First-principles data

According to MS1, Sc substituting for Ca in a sheet of CaS2O6 (1 in 4) has a conduction band minimum below the vacuum level of 2.05 eV.
At the TASK level, Ta substituting for Cu in ilmenite-type CuVO3 in R-3, rhombohedral (1 in 8) shows a net spin magnetisation per cell of 4 μ_B and a largest single-site spin moment (m_max) of 1.163 μ_B.
At the HSE06 level, CdNb2O6 (cadmium metaniobate) in Amm2, orthorhombic shows an average volume per atom of 19.6 Å³ per atom.
According to LDA, a two-dimensional (2D) nanosheet of GeO (germanous oxide) in Imm2, orthorhombic (2 layers) has a mh* (harmonic average over directions) of 2.606 m₀.
At the HSE06 level, In2Te3 (indium sesquitelluride) in R-3c, rhombohedral shows a mean density of states in a window of roughly ±0.2 eV centred on EF of 0.117 states/eV per atom.
According to PBEsol, neutral Pd on the Sr site (16-fold site) in Sr3Pd8Au in C2/m, monoclinic (36-atom cell, from the pure elements) has a formation energy E_f of 2.61 eV.
According to r2SCAN+D3(BJ), the (100) surface of BeZnS2 in Pna21 (12.4 Å film) has a theoretical band gap of 3.67 eV.
According to r2SCAN, neutral interstitial H in In3AlP4 in R-3m, rhombohedral (32-atom cell) has a greatest distance moved by any host atom of 0.616 Å.
At the r2SCAN level, a (010)-oriented slab of YPt2In (about 9 Å thick (on the ordered crystal's own axes), with Al for the outermost In) shows a mean density of states in a window of roughly ±0.2 eV centred on EF of 0.468 states/eV per atom.
According to HLE16, Bi substituting for S in SrCuSF in P4/nmm, tetragonal (1 in 8) (remark: doubtful) has a net spin magnetisation per cell of 0.994 μ_B.
According to optPBE-vdW, a neutral Ga self-interstitial in Ga2Al2AsSb3 in Cm, monoclinic (48-atom cell, from the pure elements) (remark: doubtful: it includes the strain energy of another functional's geometry) has a formation energy E_f of 1.73 eV.
According to SOGGA, the (11-20) surface of Pt2NiGe4 in R-3m (9.8 Å film) (remark: doubtful: the cells may differ in a second way, such as a distortion that only some of them made, so their differences needn't come from the stated change) has a WF of 4.76 eV.